Formula; Space group; Case; Theory; Remark; Result
interstitial O in amorphous InGaZnO4 (cooled at 270 K/ps); -; mean over sites, Fermi level at the conduction band minimum, against ½O2; HISS; "a learned potential made the glass; not checked against measurements, and a related check on crystals missed"; "formation energy in charge state 0 0.84 eV; formation energy in charge state -2 -2.04 eV"
clean (111) surface of platinum; -; inhibitor layer of trimethoxy(propyl)silane (bound by Si(nPr)(OMe)3 → SiC6H15O3* + ½ H2), 1.67 nm² supercell; rev-vdW-DF2//r2SCAN+rVV10; r2SCAN+rVV10 missed its lab check on layers' densities and losses; saturation coverage θ_sat (filled until no sites remain or further molecules gain over 0.5 eV less than the first) 1.8 molecules per nm²
Ru(PF2)(a) → Ru(a) + PF2(a) on the (0001) face of ruthenium; -; -; RPBE//rev-vdW-DF2; this method puts whole depositions too far uphill; surface reaction energy ΔE, each adsorbate in its own cell -0.09 eV
Br* + Si2H6* → HBr* + SiH3SiH2* on Si-terminated Mo3Si(110); -; -; harmonic transition-state theory on optB88-vdW//rev-vdW-DF2; "the same calculation in rev-vdW-DF2 missed its lab check on barriers; an adsorbate has partly split"; "common logarithm of the rate constant of the forward reaction in s⁻¹ per site, at 200 °C and unit coverages 3.7; common logarithm of the rate constant of the forward reaction in s⁻¹ per site, at 300 °C and unit coverages 5.5; common logarithm of the rate constant of the forward reaction in s⁻¹ per site, at 400 °C and unit coverages 6.8; log10(k_rev/s⁻¹) at 300 °C, per site at unit coverages 10.8"
Ir; Fm-3m; in compression along [111], other stresses relaxed; RPBE; -; "compressive Cauchy stress at a compressive strain of 0.8% 4.87 GPa; compressive Cauchy stress at a compressive strain of 2% 12.7 GPa; compressive Cauchy stress at a compressive strain of 4% 26.9 GPa; compressive Cauchy stress at a compressive strain of 6% 42.4 GPa; compressive Cauchy stress at a compressive strain of 8% 58.9 GPa"
amorphous SiOCN with 11% H (modelled as Si40O40N18C10H14); -; one Cl2 molecule, at one cell's bottleneck, in a ring of 8 Si, 1 C, 2 N and 5 O atoms, centred 2.14 Å from the nearest atom of the undisturbed glass, closest contact Cl to H 2.41 Å; r2SCAN+rVV10; "not checked against measurements; the glass is a bond-switching model; for the intact gas, which may also react with the glass"; "percolation barrier for permeation through the glass, measured from the free gas 0.53 eV; diffusion activation energy E_D (maximum along the most favourable pathway through the glass, measured from the most stable site) 0.99 eV; zero-point contribution to the permeation barrier 0.04 eV"
α-cristobalite SiO2(101) slab terminated by 4.9 single Si–OH groups per nm² of surface; -; "etch step (*O)2TiF2 + HCl(g) → (*O)TiClF2 + *OH (HCl breaking the Ti-O back bond; once the site has reacted with 1 HF; Ti in place of the reacting Si atom; the site also has a dative bond to *OH), 1.63 nm² surface cell"; transition-state theory on RPBE//r2SCAN+rVV10; r2SCAN+rVV10 missed its lab check on barriers; "log₁₀ of the barrier-crossing rate (s⁻¹ per free site) from the gas phase at 25 °C and 1 Torr -12.7; log₁₀ of the barrier-crossing rate (s⁻¹ per free site) from the gas phase at 250 °C and 1 Torr -6.3; log₁₀ of the barrier-crossing rate (s⁻¹ per free site) from the gas phase at 600 °C and 1 Torr -2.8"
amorphous In-Ga-Zn oxide (In:Ga:Zn = 2:1:1); -; "O atom (bonded to 2 In and 1 Ga; 2.30 Å from the defect) at an O vacancy (charge +2; the missing O was bonded to 2 In and 1 Ga; nearest metals In at 2.3 Å, Ga at 2.4 Å, In at 2.4 Å, In at 2.7 Å and Ga at 3.5 Å)"; LAK on r2SCAN geometries; "such values missed their lab check; a learned potential made the glass; includes a lasting rearrangement of the glass"; ¹⁷O NMR quadrupolar coupling parameter C_Q 4.57 MHz